With RPBE//r2SCAN+rVV10, we obtain for the reaction N(g) → N(surface) on initially bare Ag(111), after adsorbing 1.2 N per nm² (0.86 nm² cell) (remark: r2SCAN+rVV10 missed its lab check) a ΔE_r averaged over coverage from 0 to this value of -1.73 eV.
With ωB97M-V with measured sublimation enthalpies and rev-vdW-DF2's formation energy of the solid, we obtain for the reaction 4 TiCpCl3(g) + 2 SiH4(g) → TiSi2(s) + 3 TiCl4(g) + 26/3 C2H2(g) + 8/3 CH4(g) (remark: this method missed its lab check) a ΔH_rxn(298 K) of 16.36 eV.